Computed values

SrPtSb(11-20) slab in No. 187, 9.0 Å film by DFT-PBEsol -> E_surf 0.9 J m-2
NiAsS in Pca21, (100) surface, 11.2 Å film by DFT-r2SCAN -> mean nearest-neighbour distance 2.294 Å, separation of the film's two opposite outermost atomic planes 9.905 Å, shortest interatomic contact 2.273 Å
ordered Ta0.75Nb0.25Au2 in No. 71 by DFT-r2SCAN -> formation energy from the elements -0.1 eV atom⁻¹
Ni3Cu2Al in P-3m1, (0001) surface, 6.2 Å film by DFT-r2SCAN -> mean nearest-neighbour distance 2.475 Å, separation of the film's two opposite outermost atomic planes 4.412 Å, shortest interatomic contact 2.468 Å
ordered K0.5Na0.5SrBr3 in No. 146, neutral Br monovacancy (site 2 of 2), 30-atom cell by DFT-PBEsol -> net magnetic moment of the simulation cell (spin only) 1 Bohr magnetons, maximum local spin moment 0.055 Bohr magnetons
ordered Mg0.25Cd0.75S0.5Se0.5 in No. 38, neutral Se-on-S antisite defect (next to 4 Cd), 32-atom cell, from the pure elements by DFT-r2SCAN -> formation enthalpy 0.2 eV
ZrPbO4(110) slab in No. 88, 7.4 Å film by SOGGA -> valence band maximum below the vacuum level 6.2 eV
Zr3GeO8 in I-42m, Cr substituting for Ge, 1 in 4 by DFT-HSE06 -> calculated maximum gap around the Fermi energy 4.095 eV, calculated highest occupied to lowest unoccupied eigenvalue gap 4.095 eV, net magnetic moment of the simulation cell (spin only) 2 Bohr magnetons, maximum local spin moment 1.699 Bohr magnetons
YbLuO2Cl2 in No. 10 by rev-vdW-DF2 -> mass density 6.848 g/cm3, mean nearest-neighbour distance 2.385 Å, cell parameter a 6.409 Å, cell parameter along the b axis 3.700 Å, cell length c 9.465 Å, conventional unit cell angle β 103.1 deg
6H-Ba3SrTa2O9 by r2SCANh -> calculated maximum gap around the Fermi energy 5.511 eV, calculated highest occupied to lowest unoccupied eigenvalue gap 5.511 eV
SnC5Si2 in No. 82 by SevenNet-0 (machine-learned potential) -> θ_D from the mean sound velocity 799.7 K
La2VRh3As4 in No. 21, substitutional Pb impurity at the As site (site 2 of 3), 1 in 12 by DFT-r2SCAN -> cell parameter a 6.173 Å, cell parameter along the b axis 6.185 Å, cell length c 10.11 Å, mean dopant–neighbour distance over the 4 closest atoms 2.644 Å, volumetric strain based on volume per atom 1.820 %
LaBi3 in No. 139 by SevenNet-l3i5 (machine-learned potential) -> cell volume per atom 32 Å^3/atom
AuSn2Sb(11-20) slab in No. 160, 4.1 Å film by r2SCAN+rVV10 (remark: doubtful: it includes the strain energy of another functional's geometry) -> E_surf 0.5 J m-2
Ti4CrAlN2(11-20) slab in No. 187, 5.9 Å film by DFT-r2SCAN (remark: doubtful) -> E_surf 2.1 J m-2
LiNbIrAl(110) slab in No. 216, 8.6 Å film by DFT-r2SCAN -> E_surf 2.3 J m-2
LaCu2P2(101) slab in No. 139, 11.0 Å film by r2SCAN+SOC -> workfunction 4.9 eV
TiNi3Si4 in No. 6 by AM05 -> density of states within about 0.4 eV of the Fermi energy 0.547 states/eV per atom
Ta2MoSi2 in P4/mbm, (100) surface, 6.5 Å film by r2SCAN+SOC (remark: doubtful: the gap is so narrow that the bands may be crossed or inverted) -> calculated minimum vertical band gap 0.290 eV
ZrTiCu in No. 129, substitutional vanadium impurity at the Ti site, 1 in 8 by DFT-HSE06 -> density of states within about 0.4 eV of the Fermi energy 0.582 states/eV per atom
MgPdGa in I4mm, (100) surface, 6.5 Å film by DFT-r2SCAN (remark: doubtful) -> density of states within about 0.2 eV of the Fermi energy 0.346 states/eV per atom
MgSc3Ni2(110) slab in No. 123, 8.9 Å film by SevenNet-l3i5 (machine-learned potential) -> E_surf 0.8 J m-2
Co7Pt in Fm-3m by DFT-PBEsol -> θ_D from the mean sound velocity 468.3 K
BaIrPdO6 in No. 149, neutral H at an interstitial site, 27-atom cell by DFT-r2SCAN -> maximum displacement of a host atom from its unrelaxed position 0.358 Å
CaPb2Te3 in No. 164 by PET-MAD-S 1.6 (machine-learned potential) -> formation energy from the elements -1.0 eV atom⁻¹
ScZrPtPd, (110) surface slab, about 9 Å thick, with Cu for the outermost Pd by DFT-PBEsol -> density of states within about 0.2 eV of the Fermi energy 0.895 states/eV per atom
Rb2LiAlH6(110) slab in No. 225, 11.3 Å film by PBEsol+D3(BJ) -> valence band maximum below the vacuum level 4.2 eV
AgCu2TiS4 in No. 121, substitutional Cl impurity at the S site, 1 in 16 by DFT (LDA) -> density of states within about 0.4 eV of the Fermi energy 0.578 states/eV per atom
RuCo2Ag(11-20) slab in No. 156, 5.3 Å film by DFT (LDA) -> density of states within about 0.2 eV of the Fermi energy 1.375 states/eV per atom, spin polarization around the Fermi energy -30.85 %, maximum local spin moment 1.852 Bohr magnetons
Y3Sc5N8 in No. 12, neutral native Sc interstitial, 32-atom cell by DFT-r2SCAN (remark: doubtful: the result may have an error that comes from the set-up or the analysis) -> maximum displacement of a host atom from its unrelaxed position 1.819 Å
Ag2HPS4 in No. 1 by DFT-r2SCAN -> cell parameter a 5.564 Å, cell parameter along the b axis 5.621 Å, cell length c 6.293 Å
Sn2Te5(010) slab in No. 12, 4.3 Å film by DFT-HSE06 -> electron affinity 3.7 eV